Calculated properties

Q: What does r2SCAN give for a-As-Te-Sb-Se (25 at.% Te, 24 at.% Sb and 5 at.% Se, balance As) (remark: a learned potential made the glass)?
A: The zero-frequency dielectric constant is 29.8.

Q: What does r2SCAN give for a-Si26.4Al10.8O50.2N12.6 (remark: a learned potential made the glass)?
A: The zero-frequency dielectric constant is 5.42.

Q: What does r2SCAN give for amorphous Si67B19Al8Ca6 oxynitride with 55% N (remark: a learned potential made the glass)?
A: The zero-frequency dielectric constant is 7.08.

Q: What does r2SCAN give for a-Pb-Te-O (cation ratio Pb:Te = 10:90) (remark: a learned potential made the glass)?
A: The zero-frequency dielectric constant is 25.1.

Q: What does r2SCAN give for a-Si-Mg-Al-O (cation ratio Si:Mg:Al = 50:36:14) (remark: a learned potential made the glass)?
A: The zero-frequency dielectric constant is 6.73.

Task: estimate the r2SCAN result for a-Se-S-P (44 at.% S and 5 at.% P, balance Se) (remark: a learned potential made the glass).
Answer: zero-frequency dielectric constant 6.32

Q: What does r2SCAN give for amorphous Si84B16 oxynitride with 76% N (remark: a learned potential made the glass)?
A: The zero-frequency dielectric constant is 6.96.

Q: What does r2SCAN give for a-IGZO (Ga:Zn:In = 57:34:9) (remark: a learned potential made the glass)?
A: The zero-frequency dielectric constant is 12.4.

Task: estimate the r2SCAN result for a-Te-Se-Ge (30 at.% Se and 25 at.% Ge, balance Te) (remark: a learned potential made the glass).
Answer: zero-frequency dielectric constant 16.5

Q: What does r2SCAN give for a-Zr-Hf-La-Ti-O (cation ratio Zr:Hf:La:Ti = 28:27:23:22) (remark: a learned potential made the glass)?
A: The zero-frequency dielectric constant is 23.0.

Task: estimate the r2SCAN result for a-Se-As (5 at.% As, balance Se) (remark: a learned potential made the glass).
Answer: zero-frequency dielectric constant 7.95

Q: What does r2SCAN give for a-Si-Y-Zr-B-O (cation ratio Si:Y:Zr:B = 43:26:24:7) (remark: a learned potential made the glass)?
A: The zero-frequency dielectric constant is 11.6.